According to DFT (PBE), MgHg3Ge2Se8 (C2) (-0.8% biaxial strain in the (001) plane) has a computed band gap of 0.57 eV.